compound & case & method & remark & Fermi energy relative to the Si VBM at which charge states +1 and -1 are equally stable [eV] \\
\hline
a regular Si-Si bond with added H near the interface of nitrided SiO2 on Si(001) & 1.2 Å into the Si from interface 1 & HISS & one site in one model; the same calculation in HSE06 missed its lab check & 1.09 \\